Calculated properties

Crystal  System  Functional  Mean nearest-neighbour distance [Å]  Vertical height h between the lowest and highest atoms [Å]  Shortest B nearest-neighbour distance [Å]  Distance from B to its farthest first-shell neighbor [Å]
Al2BN3  2D sheet, in-plane εxx = εyy = +2%  PBEsol  1.608  0.000  1.493  1.493